1. Rb2Li2ThO4 (C2/m): HSE06 hybrid DFT mean Li–neighbor distance (4 nearest neighbors) 2.006 angstrom